Simulation summary

monoclinic HfO2 (P21/c), Si on Hf's site next to W on Hf's site, charge +1, C1 symmetry by RPBE at r2SCAN's lattice -> ⟨d(Si–O)⟩ over 3 O neighbors of the defect Si 1.675 Å